Simulation summary

| compound | space group | case | functional | remark | result |
|---|---|---|---|---|---|
| quartz (SiO2) | P3_221 | As–S defect pair (As_Si–S_O), in the q = -1 charge state | r2SCAN meta-GGA | - | q_Bader(O) for one atom 4.5 Å from the defect center -1.62 e |
| amorphous Al2O3 with 7.2 OH groups/nm² | - | surface O atom (bonded to H and 2 Al; donating an H bond to O; 2.5 Å below the adsorbate-free surface's top heavy atom) beside intact adsorbed SiCl4, adsorbate coverage of 0.90 per nm² | r2SCAN on r2SCAN+rVV10 geometries | one small patch, and a learned potential made the glass; the surface is metastable, as it has a lower form; a bond of the surface opens | ground-state q_Bader(O) -1.57 e; Bader charge of O with the core hole (hole charge included) -0.93 e |
| bare amorphous InGaZnO4 | - | O atom (bonded to C and Al, and to Zn of the surface) of intact adsorbed AlMe2(OiPr), coverage 0.86 per nm² | r2SCAN on r2SCAN+rVV10 geometries | one small patch, and a learned potential made the glass | ground-state q_Bader(O) -1.33 e; Bader charge of O with the core hole (hole charge included) -0.79 e; adsorbate's uptake of Bader electrons in response to core ionisation (overstates the charge transfer) 0.20 |
| amorphous HfO2 surface at a coverage of 6.7 F atoms per nm² | - | O atom (in C2H3O2; bonded to C, and to Hf of the surface; one of 2 alike) of reacted acetic acid (split into C2H3O2 (on Hf) and H (on O)), adsorbate coverage of 0.84 per nm² | r2SCAN on r2SCAN+rVV10 geometries | one small patch, and a learned potential made the glass; the surface is metastable, as it has a lower form; other products may be lower | ground-state q_Bader(O) -1.26 e; Bader charge of O with the core hole (hole charge included) -0.73 e; adsorbate's uptake of Bader electrons in response to core ionisation (overstates the charge transfer) 0.19; initial-state O 1s CLS range over like atoms (max − min) 0.06 eV |
| rutile GeO2 | P4_2/mnm | vacancy on the O sublattice (V_O), in the q = 0 charge state | r2SCAN meta-GGA | the vacancy's electrons may be shared out unevenly | mean Bader charge on 2 O atoms at 3.2 Å from the defect centre -1.29 e; q_Bader(O) for one atom 3.9 Å from the defect center -1.31 e |
| hydroxylated monoclinic ZrO2(-111), with 4.5 bridging OH per nm² | - | surface O atom (bonded to 3 Zr, and to Si of the adsorbate; 0.7 Å below the adsorbate-free surface's top heavy atom) beside reacted Si(nPr)Cl3 (split into C3H7Cl2Si (on O and Zr) and Cl (on Zr)), coverage 0.75 per nm² | r2SCAN on r2SCAN+rVV10 geometries | other products may be lower | ground-state q_Bader(O) -1.50 e; Bader charge of O with the core hole (hole charge included) -0.91 e |
| B1 MgO | - | vacancy on the Mg sublattice (V_Mg), charge -2, atom: O with 5 Mg at 1.98 to 2.05 Å, 2.2 Å from the defect | r2SCAN meta-GGA | - | O Bader charge q (ground state) -1.64 e; O Bader charge variation ΔQ with respect to the perfect lattice 0.03 e |
| bare Ru(0001) | - | O atom (in C8H8O2Ru; bonded to C, and to Ru of the surface; one of 2 alike) of reacted tricarbonyl(1,3-cyclohexadiene)ruthenium (split into C8H8O2Ru (on Ru) and CO (on Ru)), coverage 0.99 per nm² | r2SCAN on r2SCAN+rVV10 geometries | other products may be lower | ground-state q_Bader(O) -1.14 e; Bader charge of O with the core hole (hole charge included) -0.76 e; adsorbate's uptake of Bader electrons in response to core ionisation (overstates the charge transfer) 0.85 |
| RuAl(110) (clean surface) | - | O atom (in C8H10O2Ru; bonded to C, and to Ru of the surface; one of 2 alike) of reacted tricarbonyl(2,3-dimethylbutadiene)ruthenium (split into C8H10O2Ru (on Al and Ru) and CO (on Ru)), adsorbate coverage of 1.00 per nm² | r2SCAN on r2SCAN+rVV10 geometries | other products may be lower | ground-state q_Bader(O) -1.13 e; Bader charge of O with the core hole (hole charge included) -0.76 e; adsorbate's uptake of Bader electrons in response to core ionisation (overstates the charge transfer) 0.87 |
| Si(100)-(2×1), with one H on each dimer atom | - | O atom (in C2HF3O2; bonded to C, and to Si of the surface) of reacted CF3COOH (inserted into a surface Si-Si bond), coverage 0.85 per nm² | r2SCAN on r2SCAN+rVV10 geometries | other products may be lower | ground-state q_Bader(O) -1.40 e; Bader charge of O with the core hole (hole charge included) -0.82 e; adsorbate's uptake of Bader electrons in response to core ionisation (overstates the charge transfer) 0.29 |
| hydroxylated (010) face of beta-Ga2O3 bearing 5.8 terminal and 5.8 bridging OH groups per square nanometer | - | surface O atom (bonded to H and Ga, and to Ga of the adsorbate; 0.3 Å below the adsorbate-free surface's top heavy atom) beside the adsorbed product of the step O-H* + GaMe3 → O-GaMe2* + CH4, adsorbate coverage of 0.73 per nm² | r2SCAN on r2SCAN+rVV10 geometries | the product may have lower forms | ground-state q_Bader(O) -1.31 e; Bader charge of O with the core hole (hole charge included) -0.82 e |
| anatase (TiO2) | - | H–H defect pair (H_i–H_i), in the q = +2 charge state | r2SCAN meta-GGA | - | mean Bader charge on 2 O atoms at 1.6 Å from the defect centre -1.33 e; mean Bader charge on 4 O atoms at 2.3 Å from the defect centre -1.18 e; mean Bader charge on 4 Ti atoms at 2.5 Å from the defect centre 2.32 e; mean Bader charge on 2 O atoms at 3.2 Å from the defect centre -1.18 e; mean Bader charge on 2 Ti atoms at 3.8 Å from the defect centre 2.33 e; mean Bader charge on 2 O atoms at 4.2 Å from the defect centre -1.15 e |